Calculated properties

1. amorphous InGaZnO4 of low density (5.53 g/cm³), Zn atom (bonded to 4 O; 2.54 Å from the defect) at interstitial H (charge +1; as a hydroxyl; nearest metals Zn at 2.5 Å, Ga at 2.5 Å, Zn at 2.5 Å, Ga at 2.7 Å and Zn at 3.0 Å): HSE06 on r²SCAN geometries (remark: such values missed their lab check; a learned potential made the glass) quadrupole coupling C_Q of ⁶⁷Zn 24.5 MHz